Simulation summary

Ga3BP4 (P-4m2), +2.25% biaxial strain in the (001) plane, other dimensions held
functional: rSCAN
E(ε) − E(0): 12.44 meV atom⁻¹
average in-plane normal stress (+ tensile, − compressive): 4.666 GPa

B1 PbTe, uniaxial strain ε = +3.6% along [111]
functional: r2SCAN+rVV10
E(ε) − E(0): 5.635 meV atom⁻¹
σ (uniaxial, tension positive): 1.518 GPa

ordered GaTe0.25S0.75 (P3m1), -1.5% isotropic strain within the (0001) plane
functional: PET-MAD-S 1.6+D3(BJ) (machine-learned potential)
E(ε) − E(0): 4.061 meV atom⁻¹
average in-plane normal stress (+ tensile, − compressive): -1.908 GPa

4H-ZnS (P63mc), uniaxial strain ε = -1% along [11-20]
functional: PET-MAD-S 1.6 (machine-learned potential)
E(ε) − E(0): 0.642 meV atom⁻¹
σ (uniaxial, tension positive): -1.000 GPa

ordered Si0.5Sn0.5 (P-6m2), (0001)-plane biaxial strain: +2%, cell clamped out of plane
functional: TM
E(ε) − E(0): 10.44 meV atom⁻¹
average in-plane normal stress (+ tensile, − compressive): 2.986 GPa

Zr2P2O (C2/m), -1% isotropic strain within the (100) plane
functional: PET-MAD-S 1.6 (machine-learned potential)
E(ε) − E(0): 2.696 meV atom⁻¹
average in-plane normal stress (+ tensile, − compressive): -2.283 GPa

LiZrPtIn (F-43m), +1% biaxial strain in the (001) plane
functional: r²SCAN
E(ε) − E(0): 1.708 meV atom⁻¹
average in-plane normal stress (+ tensile, − compressive): 1.746 GPa

Sb3Se2 (R-3m), -2.4% isotropic strain within the (0001) plane
functional: r²SCAN
remark: doubtful
E(ε) − E(0): 7.417 meV atom⁻¹